{"compound": "TiAlCo4", "space_group": "F-43m, cubic", "method": "GGA-PBEsol", "remark": "without LO-TO splitting", "highest Γ-point phonon frequency [1/cm]": 419}
{"compound": "CoNiCu", "space_group": "P4mm, tetragonal", "method": "r2SCAN meta-GGA", "remark": "without LO-TO splitting", "highest Γ-point phonon frequency [1/cm]": 287}
{"compound": "LaCdSi", "space_group": "I4_1md, tetragonal", "method": "GGA-PBEsol", "remark": "without LO-TO splitting", "highest Γ-point phonon frequency [1/cm]": 314}
{"compound": "Ir2CuAl4", "space_group": "R-3m", "system": "+1.5% shear strain between [1-100] and [11-20]", "method": "r2SCAN meta-GGA", "remark": "without LO-TO splitting", "highest Γ-point phonon frequency [1/cm]": 370}
{"compound": "InB4NAs4", "space_group": "R3m, rhombohedral", "method": "PET-MAD-S 1.6 (machine-learned potential)", "remark": "without LO-TO splitting", "highest Γ-point phonon frequency [1/cm]": 918}
{"compound": "Au3Cu", "space_group": "I4/mmm, tetragonal", "system": "ε_biax = -1.2% in the (100) plane", "method": "r2SCAN meta-GGA", "remark": "without LO-TO splitting", "highest Γ-point phonon frequency [1/cm]": 158}
{"compound": "ScAu5", "space_group": "F-43m, cubic", "method": "GGA-PBEsol", "remark": "without LO-TO splitting", "highest Γ-point phonon frequency [1/cm]": 254}
{"compound": "K2Na2MgZn3P4", "space_group": "Fmm2, orthorhombic", "system": "uniaxial strain ε = +1% along [100]", "method": "HSE06 hybrid DFT", "remark": "without LO-TO splitting", "highest Γ-point phonon frequency [1/cm]": 338}
{"compound": "Sc2Ru3Pt", "space_group": "R-3m, rhombohedral", "method": "GGA-PBEsol", "remark": "without LO-TO splitting", "highest Γ-point phonon frequency [1/cm]": 304}
{"compound": "KNaZn2P2", "space_group": "P4mm, tetragonal", "method": "PET-OMat-S (machine-learned potential)", "remark": "without LO-TO splitting", "highest Γ-point phonon frequency [1/cm]": 277}
{"compound": "MgLa2InN", "space_group": "P4/mmm, tetragonal", "method": "HSE06 hybrid DFT", "remark": "without LO-TO splitting", "highest Γ-point phonon frequency [1/cm]": 339}
{"compound": "Ti3CoIr2Al6", "space_group": "Cmmm, orthorhombic", "system": "at 15 gigapascals", "method": "PET-OMAD-S (machine-learned potential)", "remark": "without LO-TO splitting", "highest Γ-point phonon frequency [1/cm]": 403}
{"compound": "RbLi2As", "space_group": "Fm-3m, cubic", "method": "DFT-LDA", "remark": "without LO-TO splitting", "highest Γ-point phonon frequency [1/cm]": 260}
{"compound": "RuNiGaAl", "space_group": "Pmmm, orthorhombic", "method": "BEEF-vdW", "remark": "without LO-TO splitting", "highest Γ-point phonon frequency [1/cm]": 354}
{"compound": "BaHgGa2Al", "space_group": "I-4m2, tetragonal", "method": "HSE06 hybrid DFT", "remark": "without LO-TO splitting", "highest Γ-point phonon frequency [1/cm]": 226}
{"compound": "MnAl", "space_group": "P4/mmm", "system": "at 10 GPa", "method": "HISS", "remark": "doubtful; without LO-TO splitting", "highest Γ-point phonon frequency [1/cm]": 324}